Ir-Co-Ni compound IrCo₄Ni₃ in P3m1, trigonal, (112̄0) slab, 3.8 Å film | BLYP (remark: doubtful: it includes the strain energy of another functional's geometry) | surface energy γ 2.0 J/m²